PBEsol on HSE06 geometries run on wurtzite aluminium nitride, V_N–Be_Al complex, charge -1, spin 1/2, about Cs symmetry, nucleus: N with 4 Al at 1.86 to 1.94 Å, 4.78 Å from the atom with the most spin, mean of 2 alike (remark: the sign means little, as η is near 1) finished: ¹⁴N nuclear quadrupole coupling constant = 0.21 MHz